Computed values

We ran r2SCAN on Ca2LaPd (Cmcm) and found that its incompressibility is 27 GPa.
When C2OZr6 (Pnnm) is calculated with r2SCAN, the incompressibility is 152 GPa.
When In11La3Ni (P4/mmm) is calculated with r2SCAN, the incompressibility is 60 GPa.
When AuPd2Zn3 (P4/mmm) is calculated with r2SCAN, the incompressibility is 150 GPa.